Formula	System	Functional	Remark	Result
P–Pb pair (neutral atoms, isolated)	lowest electronic state found, classical scattering by the repulsive part of the potential, by centre-of-mass energy	scalar-relativistic LDA	not checked against measurements	σ$_{MT}$(E = 100 eV) 4.29 Å²; σ$_{MT}$(E = 300 eV) 2.66 Å²; σ$_{MT}$(E = 1000 eV) 1.44 Å²; σ$_{MT}$(E = 3000 eV) 0.724 Å²
He–Cd pair (neutral atoms, isolated)	lowest electronic state found, classical scattering by the repulsive part of the potential, by centre-of-mass energy	scalar-relativistic Hartree-Fock	not checked against measurements	σ$_{MT}$(E = 100 eV) 1.70 Å²; σ$_{MT}$(E = 300 eV) 0.831 Å²; σ$_{MT}$(E = 1000 eV) 0.347 Å²; σ$_{MT}$(E = 3000 eV) 0.127 Å²
Tc–Pt pair (neutral atoms, isolated)	lowest electronic state found, classical scattering by the repulsive part of the potential, by centre-of-mass energy	scalar-relativistic MP2	not checked against measurements; less sure, as one determinant describes the pair poorly; far from CCSD(T), as second order isn't enough	σ$_{MT}$(E = 100 eV) 4.94 Å²
homonuclear pair of neutral boron atoms in isolation	lowest electronic state found, classical scattering by the repulsive part of the potential, by centre-of-mass energy	scalar-relativistic MP2	not checked against measurements	σ$_{MT}$(E = 100 eV) 0.965 Å²; σ$_{MT}$(E = 300 eV) 0.403 Å²; σ$_{MT}$(E = 1000 eV) 0.136 Å²; σ$_{MT}$(E = 3000 eV) 0.0385 Å²
Cl–V pair (neutral atoms, isolated)	lowest electronic state found, classical scattering by the repulsive part of the potential, by centre-of-mass energy	scalar-relativistic r2SCAN	not checked against measurements	σ$_{MT}$(E = 100 eV) 3.19 Å²; σ$_{MT}$(E = 300 eV) 1.89 Å²; σ$_{MT}$(E = 1000 eV) 0.918 Å²; σ$_{MT}$(E = 3000 eV) 0.414 Å²
Mo–Sb pair (neutral atoms, isolated)	lowest electronic state found, classical scattering by the repulsive part of the potential, by centre-of-mass energy	scalar-relativistic PBE0	not checked against measurements	σ$_{MT}$(E = 100 eV) 5.47 Å²; σ$_{MT}$(E = 300 eV) 3.42 Å²; σ$_{MT}$(E = 1000 eV) 1.89 Å²; σ$_{MT}$(E = 3000 eV) 1.03 Å²
an isolated pair of neutral C and Ti atoms	lowest electronic state found, classical scattering by the repulsive part of the potential, by centre-of-mass energy	scalar-relativistic r2SCAN	not checked against measurements	σ$_{MT}$(E = 100 eV) 1.88 Å²; σ$_{MT}$(E = 300 eV) 1.09 Å²; σ$_{MT}$(E = 1000 eV) 0.474 Å²; σ$_{MT}$(E = 3000 eV) 0.188 Å²
an isolated pair of neutral Ge and Bi atoms	lowest electronic state found, classical scattering by the repulsive part of the potential, by centre-of-mass energy	scalar-relativistic PBE0	not checked against measurements	σ$_{MT}$(E = 100 eV) 4.99 Å²; σ$_{MT}$(E = 300 eV) 3.24 Å²; σ$_{MT}$(E = 1000 eV) 1.86 Å²; σ$_{MT}$(E = 3000 eV) 1.02 Å²
Na–W pair (neutral atoms, isolated)	lowest electronic state found, classical scattering by the repulsive part of the potential, by centre-of-mass energy	scalar-relativistic PBE0	not checked against measurements	σ$_{MT}$(E = 100 eV) 3.64 Å²; σ$_{MT}$(E = 300 eV) 2.11 Å²; σ$_{MT}$(E = 1000 eV) 1.09 Å²; σ$_{MT}$(E = 3000 eV) 0.547 Å²
an isolated pair of neutral F and Ba atoms	lowest electronic state found, classical scattering by the repulsive part of the potential, by centre-of-mass energy	scalar-relativistic r2SCAN	not checked against measurements	σ$_{MT}$(E = 100 eV) 3.21 Å²; σ$_{MT}$(E = 300 eV) 2.02 Å²; σ$_{MT}$(E = 1000 eV) 1.00 Å²; σ$_{MT}$(E = 3000 eV) 0.465 Å²
Zn–Rh pair (neutral atoms, isolated)	lowest electronic state found, classical scattering by the repulsive part of the potential, by centre-of-mass energy	scalar-relativistic r2SCAN	not checked against measurements	σ$_{MT}$(E = 100 eV) 4.14 Å²; σ$_{MT}$(E = 300 eV) 2.61 Å²; σ$_{MT}$(E = 1000 eV) 1.43 Å²; σ$_{MT}$(E = 3000 eV) 0.785 Å²
Cl–Cu pair (neutral atoms, isolated)	lowest electronic state found, classical scattering by the repulsive part of the potential, by centre-of-mass energy	scalar-relativistic LDA	not checked against measurements	σ$_{MT}$(E = 100 eV) 2.94 Å²; σ$_{MT}$(E = 300 eV) 1.79 Å²; σ$_{MT}$(E = 1000 eV) 0.959 Å²; σ$_{MT}$(E = 3000 eV) 0.458 Å²
Y–Pt pair (neutral atoms, isolated)	lowest electronic state found, classical scattering by the repulsive part of the potential, by centre-of-mass energy	scalar-relativistic ωB97M-V	not checked against measurements	σ$_{MT}$(E = 100 eV) 4.94 Å²; σ$_{MT}$(E = 300 eV) 3.32 Å²; σ$_{MT}$(E = 1000 eV) 1.95 Å²; σ$_{MT}$(E = 3000 eV) 1.08 Å²
an isolated pair of neutral Be and Sb atoms	lowest electronic state found, classical scattering by the repulsive part of the potential, by centre-of-mass energy	scalar-relativistic LDA	not checked against measurements	σ$_{MT}$(E = 100 eV) 2.49 Å²; σ$_{MT}$(E = 300 eV) 1.36 Å²; σ$_{MT}$(E = 1000 eV) 0.600 Å²; σ$_{MT}$(E = 3000 eV) 0.248 Å²
an isolated pair of neutral As atoms	lowest electronic state found, classical scattering by the repulsive part of the potential, by centre-of-mass energy	scalar-relativistic PBE0	not checked against measurements	σ$_{MT}$(E = 100 eV) 3.92 Å²; σ$_{MT}$(E = 300 eV) 2.44 Å²; σ$_{MT}$(E = 1000 eV) 1.37 Å²; σ$_{MT}$(E = 3000 eV) 0.709 Å²
Al–Nb pair (neutral atoms, isolated)	lowest electronic state found, classical scattering by the repulsive part of the potential, by centre-of-mass energy	scalar-relativistic Hartree-Fock	not checked against measurements	σ$_{MT}$(E = 100 eV) 3.86 Å²; σ$_{MT}$(E = 300 eV) 2.21 Å²; σ$_{MT}$(E = 1000 eV) 1.05 Å²; σ$_{MT}$(E = 3000 eV) 0.495 Å²
homonuclear pair of neutral neon atoms in isolation	lowest electronic state found, classical scattering by the repulsive part of the potential, by centre-of-mass energy	scalar-relativistic LDA	the same calculation in r2SCAN missed its lab check on noble gases' repulsion below 80 eV	σ$_{MT}$(E = 100 eV) 2.00 Å²; σ$_{MT}$(E = 300 eV) 0.945 Å²; σ$_{MT}$(E = 1000 eV) 0.410 Å²; σ$_{MT}$(E = 3000 eV) 0.158 Å²
Ga–Sb pair (neutral atoms, isolated)	lowest electronic state found, classical scattering by the repulsive part of the potential, by centre-of-mass energy	scalar-relativistic LDA	not checked against measurements	σ$_{MT}$(E = 100 eV) 4.41 Å²; σ$_{MT}$(E = 300 eV) 2.87 Å²; σ$_{MT}$(E = 1000 eV) 1.61 Å²; σ$_{MT}$(E = 3000 eV) 0.846 Å²
H–W pair (neutral atoms, isolated)	lowest electronic state found, classical scattering by the repulsive part of the potential, by centre-of-mass energy	scalar-relativistic r2SCAN	not checked against measurements	σ$_{MT}$(E = 100 eV) 1.19 Å²; σ$_{MT}$(E = 300 eV) 0.582 Å²; σ$_{MT}$(E = 1000 eV) 0.225 Å²; σ$_{MT}$(E = 3000 eV) 0.0834 Å²
Be–Ga pair (neutral atoms, isolated)	lowest electronic state found, classical scattering by the repulsive part of the potential, by centre-of-mass energy	scalar-relativistic Hartree-Fock	not checked against measurements	σ$_{MT}$(E = 100 eV) 1.88 Å²; σ$_{MT}$(E = 300 eV) 0.986 Å²; σ$_{MT}$(E = 1000 eV) 0.411 Å²; σ$_{MT}$(E = 3000 eV) 0.160 Å²
Mg–Hf pair (neutral atoms, isolated)	lowest electronic state found, classical scattering by the repulsive part of the potential, by centre-of-mass energy	scalar-relativistic ωB97M-V	not checked against measurements	σ$_{MT}$(E = 100 eV) 3.85 Å²; σ$_{MT}$(E = 300 eV) 2.21 Å²; σ$_{MT}$(E = 1000 eV) 1.13 Å²; σ$_{MT}$(E = 3000 eV) 0.567 Å²
Ca–Se pair (neutral atoms, isolated)	lowest electronic state found, classical scattering by the repulsive part of the potential, by centre-of-mass energy	scalar-relativistic MP2	not checked against measurements; less sure, as one determinant describes the pair poorly	σ$_{MT}$(E = 100 eV) 4.06 Å²; σ$_{MT}$(E = 300 eV) 2.38 Å²; σ$_{MT}$(E = 1000 eV) 1.15 Å²
P–Ru pair (neutral atoms, isolated)	lowest electronic state found, classical scattering by the repulsive part of the potential, by centre-of-mass energy	scalar-relativistic LDA	not checked against measurements	σ$_{MT}$(E = 100 eV) 3.57 Å²; σ$_{MT}$(E = 300 eV) 2.27 Å²; σ$_{MT}$(E = 1000 eV) 1.16 Å²; σ$_{MT}$(E = 3000 eV) 0.559 Å²
K–Rb pair (neutral atoms, isolated)	lowest electronic state found, classical scattering by the repulsive part of the potential, by centre-of-mass energy	scalar-relativistic LDA	not checked against measurements	σ$_{MT}$(E = 100 eV) 4.50 Å²; σ$_{MT}$(E = 300 eV) 2.55 Å²; σ$_{MT}$(E = 1000 eV) 1.21 Å²; σ$_{MT}$(E = 3000 eV) 0.582 Å²
Sb–I pair (neutral atoms, isolated)	lowest electronic state found, classical scattering by the repulsive part of the potential, by centre-of-mass energy	scalar-relativistic LDA	not checked against measurements	σ$_{MT}$(E = 100 eV) 5.91 Å²; σ$_{MT}$(E = 300 eV) 3.76 Å²; σ$_{MT}$(E = 1000 eV) 2.13 Å²; σ$_{MT}$(E = 3000 eV) 1.13 Å²
an isolated pair of neutral Si and Ir atoms	lowest electronic state found, classical scattering by the repulsive part of the potential, by centre-of-mass energy	scalar-relativistic r2SCAN	not checked against measurements	σ$_{MT}$(E = 100 eV) 3.85 Å²; σ$_{MT}$(E = 300 eV) 2.44 Å²; σ$_{MT}$(E = 1000 eV) 1.29 Å²; σ$_{MT}$(E = 3000 eV) 0.656 Å²
Tc–Sb pair (neutral atoms, isolated)	lowest electronic state found, classical scattering by the repulsive part of the potential, by centre-of-mass energy	scalar-relativistic CCSD(T)	not checked against measurements; less sure, as one determinant describes the pair poorly	σ$_{MT}$(E = 100 eV) 5.42 Å²
an isolated pair of neutral Ge and Tc atoms	lowest electronic state found, classical scattering by the repulsive part of the potential, by centre-of-mass energy	scalar-relativistic LDA	not checked against measurements	σ$_{MT}$(E = 100 eV) 4.27 Å²; σ$_{MT}$(E = 300 eV) 2.70 Å²; σ$_{MT}$(E = 1000 eV) 1.46 Å²; σ$_{MT}$(E = 3000 eV) 0.795 Å²
Ca–Ge pair (neutral atoms, isolated)	lowest electronic state found, classical scattering by the repulsive part of the potential, by centre-of-mass energy	scalar-relativistic CCSD(T)	not checked against measurements	σ$_{MT}$(E = 100 eV) 3.83 Å²; σ$_{MT}$(E = 300 eV) 2.23 Å²; σ$_{MT}$(E = 1000 eV) 1.09 Å²; σ$_{MT}$(E = 3000 eV) 0.545 Å²
Zn–Xe pair (neutral atoms, isolated)	lowest electronic state found, classical scattering by the repulsive part of the potential, by centre-of-mass energy	scalar-relativistic LDA	not checked against measurements	σ$_{MT}$(E = 100 eV) 4.60 Å²; σ$_{MT}$(E = 300 eV) 2.89 Å²; σ$_{MT}$(E = 1000 eV) 1.62 Å²; σ$_{MT}$(E = 3000 eV) 0.853 Å²
Ir–Tl pair (neutral atoms, isolated)	lowest electronic state found, classical scattering by the repulsive part of the potential, by centre-of-mass energy	scalar-relativistic ωB97M-V	not checked against measurements	σ$_{MT}$(E = 100 eV) 5.96 Å²; σ$_{MT}$(E = 300 eV) 3.96 Å²; σ$_{MT}$(E = 1000 eV) 2.34 Å²; σ$_{MT}$(E = 3000 eV) 1.36 Å²
an isolated pair of neutral K and La atoms	lowest electronic state found, classical scattering by the repulsive part of the potential, by centre-of-mass energy	scalar-relativistic MP2	not checked against measurements	σ$_{MT}$(E = 100 eV) 5.02 Å²; σ$_{MT}$(E = 300 eV) 2.94 Å²; σ$_{MT}$(E = 1000 eV) 1.46 Å²